DFT results

Q: What does r²SCAN+rVV10 give for H2 adsorbed on a full inhibitor layer of CF3COOH (bound by CF3COOH + OH* → C2O2F3* + H2O; 3.6 per nm²) on amorphous Al₂O₃ with 7.2 OH per 100 Å² of surface (lateral cell area: 1.11 nm²) (remark: one patch of a glass that a learned potential made; the slab has a lower form)?
A: The Δμ_z of the cell on adsorption, with z along the outward normal and positive meaning positive end outward is 0.06 e Å, the shift in the adsorption energy due to zero-point vibrations is 0.07 eV and the molar entropy of adsorption (harmonic) at 250 °C and 1 bar is -88 J/(mol K).

Task: estimate the r²SCAN+rVV10 result for MoCl5 adsorbed on clean W(110) (lateral cell area: 1.13 nm²) (remark: a lower, reacted state exists).
Answer: Δμ_z of the cell on adsorption, with z along the outward normal and positive meaning positive end outward -0.40 e Å, work function change ΔΦ on adsorption 0.64 eV, shift in the adsorption energy due to zero-point vibrations 0.01 eV and molar entropy of adsorption (harmonic) at 250 °C and 1 bar -198 J/(mol K)

Q: What does r²SCAN+rVV10 give for isopropoxodimethylaluminium adsorbed on amorphous Si3N4 with 4.3 NH2 and 4.3 NH per nm² (1.16 nm² cell) (remark: one patch of a glass that a learned potential made; the slab has a lower form)?
A: The Δμ_z of the cell on adsorption, with z along the outward normal and positive meaning positive end outward is -0.45 e Å, the shift in the adsorption energy due to zero-point vibrations is 0.11 eV and the molar entropy of adsorption (harmonic) at 250 °C and 1 bar is -234 J/(mol K).

Task: estimate the r²SCAN+rVV10 result for AlCl3 adsorbed on methyl-terminated amorphous SiO₂ with residual OH (2.8 Si-CH₃ and 1.4 OH per nm²), a model of SiOCH (lateral cell area: 1.45 nm²) (remark: one patch of a glass that a learned potential made; the slab may have a lower form).
Answer: Δμ_z of the cell on adsorption, with z along the outward normal and positive meaning positive end outward -0.51 e Å, shift in the adsorption energy due to zero-point vibrations 0.05 eV and molar entropy of adsorption (harmonic) at 250 °C and 1 bar -170 J/(mol K)

Q: What does r²SCAN+rVV10 give for hexamethyldisilazane adsorbed on amorphous HfO2 with 6.7 OH per nm² (1.19 nm² cell) (remark: one patch of a glass that a learned potential made)?
A: The Δμ_z of the cell on adsorption, with z along the outward normal and positive meaning positive end outward is 0.11 e Å, the shift in the adsorption energy due to zero-point vibrations is 0.07 eV and the molar entropy of adsorption (harmonic) at 250 °C and 1 bar is -209 J/(mol K).

Task: estimate the r²SCAN+rVV10 result for bis(dimethylamino)dimethylsilane adsorbed on bare Ru(0001) (1.01 nm² cell).
Answer: Δμ_z of the cell on adsorption, with z along the outward normal and positive meaning positive end outward 1.15 e Å, work function change ΔΦ on adsorption -2.09 eV, shift in the adsorption energy due to zero-point vibrations 0.02 eV and molar entropy of adsorption (harmonic) at 250 °C and 1 bar -239 J/(mol K)

Task: estimate the r²SCAN+rVV10 result for trimethylamine adsorbed on bare TiN(100) slab (lateral cell area: 1.16 nm²).
Answer: Δμ_z of the cell on adsorption, with z along the outward normal and positive meaning positive end outward 0.36 e Å, work function change ΔΦ on adsorption -0.57 eV, shift in the adsorption energy due to zero-point vibrations 0.06 eV and molar entropy of adsorption (harmonic) at 250 °C and 1 bar -165 J/(mol K)

Task: estimate the r²SCAN+rVV10 result for GeH4 adsorbed on H/Ge(100)-(2×1) at one H per dimer atom (lateral cell area: 1.28 nm²).
Answer: Δμ_z of the cell on adsorption, with z along the outward normal and positive meaning positive end outward 0.01 e Å, shift in the adsorption energy due to zero-point vibrations 0.03 eV and molar entropy of adsorption (harmonic) at 250 °C and 1 bar -111 J/(mol K)

Task: estimate the r²SCAN+rVV10 result for TiCl4 adsorbed on bare Mo(110) (1.12 nm² cell) (remark: the adsorbed molecule has a nearly broken bond).
Answer: Δμ_z of the cell on adsorption, with z along the outward normal and positive meaning positive end outward 0.15 e Å, work function change ΔΦ on adsorption -0.29 eV, shift in the adsorption energy due to zero-point vibrations -0.01 eV and molar entropy of adsorption (harmonic) at 250 °C and 1 bar -165 J/(mol K)

Q: What does r²SCAN+rVV10 give for bis(dimethylamino)dimethylsilane adsorbed on clean Cu(111) (lateral cell area: 0.88 nm²)?
A: The Δμ_z of the cell on adsorption, with z along the outward normal and positive meaning positive end outward is 0.92 e Å, the work function change ΔΦ on adsorption is -1.89 eV, the shift in the adsorption energy due to zero-point vibrations is 0.04 eV and the molar entropy of adsorption (harmonic) at 250 °C and 1 bar is -223 J/(mol K).

Q: What does r²SCAN+rVV10 give for aniline adsorbed on bare Pt(111) (1.07 nm² cell) (remark: its electronic state is in doubt)?
A: The Δμ_z of the cell on adsorption, with z along the outward normal and positive meaning positive end outward is 0.91 e Å, the work function change ΔΦ on adsorption is -1.54 eV, the shift in the adsorption energy due to zero-point vibrations is 0.01 eV and the molar entropy of adsorption (harmonic) at 250 °C and 1 bar is -221 J/(mol K).

Q: What does r²SCAN+rVV10 give for pyridine adsorbed on clean C54-TiSi₂(001) (lateral cell area: 1.57 nm²) (remark: the slab has a lower form)?
A: The Δμ_z of the cell on adsorption, with z along the outward normal and positive meaning positive end outward is 0.23 e Å, the work function change ΔΦ on adsorption is -0.28 eV, the shift in the adsorption energy due to zero-point vibrations is -0.03 eV and the molar entropy of adsorption (harmonic) at 250 °C and 1 bar is -187 J/(mol K).

Task: estimate the r²SCAN+rVV10 result for H2O adsorbed on a full inhibitor layer of acetylacetone (enol) (bound by Hacac + OH* → C5H7O2* + H2O; 2.8 per nm²) on w-CoO(0001) with a bridging OH density of 5.7 × 10¹⁴ cm⁻² (Co native oxide model) (lateral cell area: 1.40 nm²) (remark: includes a rearrangement of the surface).
Answer: Δμ_z of the cell on adsorption, with z along the outward normal and positive meaning positive end outward -0.15 e Å, shift in the adsorption energy due to zero-point vibrations 0.11 eV and molar entropy of adsorption (harmonic) at 250 °C and 1 bar -166 J/(mol K)

Q: What does r²SCAN+rVV10 give for aniline adsorbed on (NH₂ + H)/Si(100)-(2×1) (1 NH₂ and 1 H per dimer, all NH₂ on the same side of the row) (lateral cell area: 1.18 nm²)?
A: The Δμ_z of the cell on adsorption, with z along the outward normal and positive meaning positive end outward is -0.07 e Å, the shift in the adsorption energy due to zero-point vibrations is 0.03 eV and the molar entropy of adsorption (harmonic) at 250 °C and 1 bar is -167 J/(mol K).

Task: estimate the r²SCAN+rVV10 result for AsH3 adsorbed on Si₀.₅Ge₀.₅(100)-(2×1) with the dangling bond of each dimer atom saturated by one Cl (lateral cell area: 1.22 nm²) (remark: one random arrangement of the alloy).
Answer: Δμ_z of the cell on adsorption, with z along the outward normal and positive meaning positive end outward 0.00 e Å, shift in the adsorption energy due to zero-point vibrations 0.02 eV and molar entropy of adsorption (harmonic) at 250 °C and 1 bar -106 J/(mol K)